Computed values

Formula & Space group & System & Functional & Remark & Result & expt. \\
\hline
IrCo3Ni & Imm2 & +1% biaxial strain in the (010) plane & HSE06 & - & D(E) averaged from about 0.4 eV below to about 0.4 eV above E$_{F}$ 0.398 states/eV per atom; largest on-site spin moment 2.164 μB & - \\
monoclinic Cs$_{3}$RbO$_{8}$ & C2, monoclinic & - & OFR2 & - & D(E) averaged from about 0.4 eV below to about 0.4 eV above E$_{F}$ 1.296 states/eV per atom & - \\
hexagonal Ir$_{7}$Ge$_{3}$Si & P$\bar{6}$m2, hexagonal & with the lattice vectors of Pt$_{7}$Ge$_{3}$Si & r²SCAN+D3(BJ)-ATM & - & D(E) averaged from about 0.4 eV below to about 0.4 eV above E$_{F}$ 0.712 states/eV per atom & - \\
FeCo9Pt2 & P3m1 & +3% biaxial strain in the (11-20) plane & PBEsol & - & D(E) averaged from about 0.4 eV below to about 0.4 eV above E$_{F}$ 0.989 states/eV per atom; spin polarization near E$_{F}$ -59.55 %; largest on-site spin moment 2.735 μB; energy relative to the unstrained structure 26.22 meV/atom; mean biaxial stress (tension positive) 11.71 GPa & - \\
Ta3PdSi3 & C2/m & - & WC & doubtful: the average over energy may be far from the value at the Fermi level itself, and can even change the other way & D(E) averaged from about 0.4 eV below to about 0.4 eV above E$_{F}$ 0.408 states/eV per atom & - \\
Zr4Ni4LiAg & P4/mnc & - & SOGGA & - & D(E) averaged from about 0.4 eV below to about 0.4 eV above E$_{F}$ 0.808 states/eV per atom; relative energy vs. P4/m ordering 1.579 meV/atom & - \\
trigonal SnPt$_{4}$S$_{3}$Se$_{7}$ & P3m1, trigonal & (0001) plane strained biaxially by -1.5% & rev-vdW-DF2 & - & D(E) averaged from about 0.4 eV below to about 0.4 eV above E$_{F}$ 0.221 states/eV per atom; energy relative to the unstrained structure 4.811 meV/atom; mean biaxial stress (tension positive) -2.491 GPa & - \\
trigonal ReWS$_{3}$Se & P3m1, trigonal & - & r²SCAN+D3(BJ) & - & D(E) averaged from about 0.4 eV below to about 0.4 eV above E$_{F}$ 0.309 states/eV per atom; spin polarization near E$_{F}$ 54.25 %; G$_{VRH}$ 26.46 GPa; aggregate Young's modulus Y (VRH) 68.43 GPa; c$_{11}$ 146.6 GPa; c$_{12}$ 85.84 GPa & - \\
orthorhombic Ca$_{8}$Pd$_{6}$CuAg & Fmm2, orthorhombic & - & vdW-DF & - & D(E) averaged from about 0.4 eV below to about 0.4 eV above E$_{F}$ 0.371 states/eV per atom & - \\
triclinic SrCaIrAuIn$_{4}$ & P1, triclinic & (001) plane strained biaxially by +2% & PBEsol & - & D(E) averaged from about 0.4 eV below to about 0.4 eV above E$_{F}$ 0.480 states/eV per atom; energy relative to the unstrained structure 5.249 meV/atom; mean biaxial stress (tension positive) 1.739 GPa & - \\
orthorhombic CoC$_{4}$N$_{2}$H$_{4}$I$_{2}$ & Cmmm, orthorhombic & - & rev-vdW-DF2 & - & D(E) averaged from about 0.4 eV below to about 0.4 eV above E$_{F}$ 0.164 states/eV per atom; spin polarization near E$_{F}$ 64.80 %; largest on-site spin moment 0.851 μB & - \\
monoclinic PdPtBi$_{2}$O$_{8}$ & P2/m, monoclinic & - & rMS-RPBEl & - & D(E) averaged from about 0.4 eV below to about 0.4 eV above E$_{F}$ 0.334 states/eV per atom & - \\
rhombohedral B$_{13}$P$_{2}$ & R$\bar{3}$m, rhombohedral & - & r²SCAN-L & - & D(E) averaged from about 0.4 eV below to about 0.4 eV above E$_{F}$ 0.209 states/eV per atom & - \\
Ba4Cu2Au & P1 & P1 order & optB88-vdW & - & D(E) averaged from about 0.4 eV below to about 0.4 eV above E$_{F}$ 0.674 states/eV per atom & - \\
Ru6Al4CuNi & P3m1 & on the lattice of Ru6Co4CuNi & r2SCAN & - & D(E) averaged from about 0.4 eV below to about 0.4 eV above E$_{F}$ 0.618 states/eV per atom & - \\
orthorhombic Ba$_{2}$AgAuIn & Imm2, orthorhombic & - & LDA & - & D(E) averaged from about 0.4 eV below to about 0.4 eV above E$_{F}$ 0.613 states/eV per atom & - \\
trigonal Fe$_{2}$Co$_{3}$Ga & P$\bar{3}$m1, trigonal & +3% biaxial strain parallel to (0001), zero out-of-plane strain & PBEsol & - & D(E) averaged from about 0.4 eV below to about 0.4 eV above E$_{F}$ 0.608 states/eV per atom; spin polarization near E$_{F}$ -36.42 %; largest on-site spin moment 2.823 μB; mean biaxial stress (tension positive) 13.22 GPa & - \\
CrPt & P4/mmm & - & r²SCAN+SOC & - & D(E) averaged from about 0.4 eV below to about 0.4 eV above E$_{F}$ 0.918 states/eV per atom; largest on-site spin moment 2.668 μB; maximum absolute local orbital moment 0.027 μB & CrPt (CuAuI type, P4/mmm): ordered moment = 2.24 μB (for Cr, 300 K, atomically ordered) \\
trigonal In$_{4}$Al$_{2}$N$_{3}$P$_{3}$ & P3m1, trigonal & with the lattice vectors of In$_{4}$Al$_{2}$N$_{3}$As$_{3}$ & PBEsol & - & D(E) averaged from about 0.4 eV below to about 0.4 eV above E$_{F}$ 0.095 states/eV per atom & - \\
trigonal CuGe$_{2}$SSe$_{2}$ & P3m1, trigonal & - & PBEsol & - & D(E) averaged from about 0.4 eV below to about 0.4 eV above E$_{F}$ 0.338 states/eV per atom & - \\
BaSr2FeO5 & Immm & spins alternating (001) planes & PBEsol & - & D(E) averaged from about 0.4 eV below to about 0.4 eV above E$_{F}$ 0.328 states/eV per atom; largest on-site spin moment 2.320 μB; relative energy vs. the run started from ferromagnetic order 5.74 meV per Fe atom & - \\
tetragonal MgPt$_{2}$Ni & P4/mmm, tetragonal & ferromagnetic (100) planes stacked antiferromagnetically & mBEEF & - & D(E) averaged from about 0.4 eV below to about 0.4 eV above E$_{F}$ 0.672 states/eV per atom; largest on-site spin moment 0.976 μB & - \\
monoclinic Li$_{2}$TaO$_{3}$ & C2/m, monoclinic & chemically ordered, Imm2 & LDA & - & D(E) averaged from about 0.4 eV below to about 0.4 eV above E$_{F}$ 0.187 states/eV per atom & - \\
monoclinic CrAgTe$_{4}$ & P2/m, monoclinic & - & r2SCAN & - & D(E) averaged from about 0.4 eV below to about 0.4 eV above E$_{F}$ 0.358 states/eV per atom; largest on-site spin moment 3.101 μB & - \\
trigonal ScHf$_{3}$C$_{2}$Te$_{2}$ & P3m1, trigonal & - & rMS-RPBEl & - & D(E) averaged from about 0.4 eV below to about 0.4 eV above E$_{F}$ 0.319 states/eV per atom & - \\
Zr3VTa6Si8 & P1 & - & HSE06 & - & D(E) averaged from about 0.4 eV below to about 0.4 eV above E$_{F}$ 0.262 states/eV per atom; spin polarization near E$_{F}$ 14.82 % & - \\
tetragonal Fe$_{3}$AlSiGe & P4/mmm, tetragonal & - & AM05 & - & D(E) averaged from about 0.4 eV below to about 0.4 eV above E$_{F}$ 0.679 states/eV per atom & - \\
orthorhombic Mn$_{5}$Ga$_{6}$ & Immm, orthorhombic & - & HSE06 & doubtful: it relaxed to a cell whose proportions differ from the given one's by over 8% & D(E) averaged from about 0.4 eV below to about 0.4 eV above E$_{F}$ 0.348 states/eV per atom; spin polarization near E$_{F}$ -22.10 %; largest on-site spin moment 4.197 μB & - \\
tetragonal Fe$_{2}$InSi & P4/mmm, tetragonal & ferromagnetic (100) planes stacked antiferromagnetically & HISS & - & D(E) averaged from about 0.4 eV below to about 0.4 eV above E$_{F}$ 0.239 states/eV per atom; largest on-site spin moment 2.221 μB & - \\
rhombohedral InGa$_{6}$Sb$_{5}$As$_{2}$ & R3m, rhombohedral & (0001) plane strained biaxially by +3% & r2SCAN & - & D(E) averaged from about 0.4 eV below to about 0.4 eV above E$_{F}$ 0.061 states/eV per atom; energy relative to the unstrained structure 18.15 meV/atom; mean biaxial stress (tension positive) 3.361 GPa & - \\
cubic Zr$_{4}$Pt$_{7}$Ge$_{6}$ & Im$\bar{3}$m, cubic & P = 5 GPa & PBEsol & - & D(E) averaged from about 0.4 eV below to about 0.4 eV above E$_{F}$ 0.719 states/eV per atom & - \\
tetragonal Sn$_{3}$CGe$_{2}$ & P$\bar{4}$m2, tetragonal & uniaxially strained by +1.5% along [001] & HSE06 & - & D(E) averaged from about 0.4 eV below to about 0.4 eV above E$_{F}$ 0.082 states/eV per atom & - \\